Calculated properties

Task: estimate the PBE+D3 result for AuCuSn$_2$ [P3m1, No. 156].
Answer: density of states within about 0.4 eV of the Fermi energy 0.340 states/eV per atom